Calculated properties

Calculations on diffusion of the Co self-interstitial along the coincidence interface of B20 CoSi(001) with bcc Ta(110) (6:15 surface cells in registry, relative rotation 1°, tantalum strained by 2.7% and -3.2%) with PBEsol (remark: the same calculation in r2SCAN missed its lab check; an idealized interface; not relaxed in its magnetic state; the interface was relaxed in a higher electronic state) yield a ΔE$_{seg}$ (reference: same defect in bulk CoSi, negative = segregation favored) of -4.55 eV.
With rev-vdW-DF2, we obtain for diffusion of the Co self-interstitial along the coincidence interface of B20 CoSi(001) with two sheets of graphene (coincidence lattice of 4:15 surface meshes, azimuthal rotation 15°, graphene strained by 0.8% and -3%) (remark: the same calculation in r2SCAN missed its lab check; an idealized interface; not relaxed in its magnetic state; the interface was relaxed in a higher electronic state) a ΔE$_{seg}$ (reference: same defect in bulk CoSi, negative = segregation favored) of -3.89 eV.
Calculations on diffusion of the Si vacancy along the coincidence interface of B20 CoSi(001) with Ru(0001) (5:15 surface cells in registry, relative rotation 11.6°, ruthenium strained by 2.5% and -1.4%) with RPBE (remark: the same calculation in r2SCAN missed its lab check; an idealized interface; not relaxed in its magnetic state; the interface was relaxed in a higher electronic state) yield a ΔE$_{seg}$ (reference: same defect in bulk CoSi, negative = segregation favored) of -0.70 eV.
Calculations on diffusion of the Co vacancy along the coincidence interface of B20 CoSi(001) with Ta-terminated WC-type TaN(0001) (matched at 8:21 surface cells, rotated by 0°, TaN strained by -0.5% and -1.5%) with RPBE (remark: the same calculation in r2SCAN missed its lab check; an idealized interface; not relaxed in its magnetic state; the interface was relaxed in a higher electronic state) yield a ΔE$_{seg}$ (reference: same defect in bulk CoSi, negative = segregation favored) of -0.34 eV.
Calculations on diffusion of the Si vacancy along the coincidence interface of B20 CoSi(001) with Ti-terminated TiN(111) (6:15 coincidence cell, rotation angle 0°, TiN strained by 1.5% and -2.4%) with RPBE (remark: the same calculation in r2SCAN missed its lab check; an idealized interface; not relaxed in its magnetic state; the interface was relaxed in a higher electronic state) yield a ΔE$_{seg}$ (reference: same defect in bulk CoSi, negative = segregation favored) of -0.80 eV.